formula  space group  case  functional  remark  surface energy γ [J/m2]
(-122) Ga2S5Zn2 surface  P1, no. 1  -  r²SCAN  -  0.62
(0001) CoTc3 surface  R-3m, no. 166  -  r²SCAN  -  2.53
(111) gadolinium oxyhydride surface  F-43m, no. 216  -  r²SCAN  may be polar  1.11
(301) B2TaW2 surface  P4/mbm, no. 127  -  r²SCAN  -  3.01
(11-21) titanium monoxide surface  P-62m, no. 189  -  r²SCAN  -  2.09
(110) Ba31CaN32SiTi7 surface  P1, no. 1  -  r²SCAN  -  0.56
(100) NaSbSe2 surface  Fd-3m, no. 227  -  r²SCAN  -  0.15
Hf5Sb3As  P63/mcm  (10-12) surface  r²SCAN  -  1.05
(010) Cl4Ga2Zn surface  P21/c, no. 14  -  r2SCAN+rVV10  -  0.20
(1-11) N4ScTi5 surface  P-1, no. 2  -  GGA-PBEsol  -  2.47
(101) As2OSr4 surface  I4/mmm, no. 139  -  r²SCAN  -  0.66
(311) face-centered cubic thorium surface  -  -  r²SCAN  -  1.29